First-principles data

At the r2SCAN+rVV10 level, C₁₄H₁₈F₄I₂N₂S₂ (P-1, no. 2) shows an occupation n_2p per C atom of 2.8, a normalized first moment of the occupied C 2p projected density of states about the VBM of -5.73 eV, an occupation n_1s per H atom of 0.7, a normalized first moment of the occupied H 1s projected density of states about the VBM of -5.91 eV, an occupation n_2p per N atom of 3.8 and a normalized first moment of the occupied N 2p projected density of states about the VBM of -4.83 eV.

According to r2SCAN+rVV10, C15H11Cl2N3O2S (P-1) has an energy above the ground-state hull of 304 meV/atom, an E_coh of 5.04 eV atom⁻¹ and a theoretical density of 1.57 g/cm3.

At the r²SCAN level, La₃YMg₄ intermetallic (P4/mmm, no. 123) shows a Bader partial charge averaged over La sites of 0.62 e, a Bader partial charge averaged over Y sites of 0.94 e and a Bader partial charge averaged over Mg sites of -0.70 e.

At the r2SCAN+U level, the sodium magnesium vanadium chloride NaMgVCl₆ (P-31c, no. 163) shows a cell volume per atom of 23.3 Å3/atom.